r2SCAN run on HZO (HfZrO₄) (Pc, #7), Hf-site Co, alloy with ordered site occupancies, energetically preferred defect structure taken separately for each charge (remark: not checked against measurements) finished: (−/2−) thermodynamic transition level above the valence band edge = 1.61 eV, pressure coefficient of the (-1/-2) charge transition level with respect to the valence band edge = 19 meV/GPa, pressure coefficient of the (-1/-2) transition level relative to the conduction band, as depth below the CBM = -6 meV/GPa